First-principles data

| Crystal | System | Theory | Remark | Result |
|---|---|---|---|---|
| hydrogenated amorphous silicon nitride (SiN:H) with 20% H (modelled as Si44N62H26) | reaction Si-N + H2S → Si-SH + H-N of one molecule with one Si-N bond, at one 1.75 Å bond picked as typical, with the attacked Si bonded to 4 N, and the leaving N to 3 Si at angles of 112° and 124° to the bond | r2SCAN+rVV10 | the glass is a bond-switching model; other bonds change too; the attacked bond doesn't fully break | ZPE of the transition state minus that of the free gas and the empty glass 0.07 eV; ZPE correction to the reaction energy (from the gas-phase molecule and pristine glass) 0.21 eV |
| Si28B6P4O75 model of BPSG with three B and two P for every 14 Si | reaction Si-O + HF → Si-F + H-O of one molecule with one Si-O bond, for one 1.63 Å Si–O bond chosen for its low-energy transition state, attacked Si coordinated by 4 O, leaving O by 2 Si, Si–O–Si angle 126° | r2SCAN+rVV10 | the glass is a bond-switching model; the highest of 2 saddles | ZPE of the transition state minus that of the free gas and the empty glass -0.01 eV |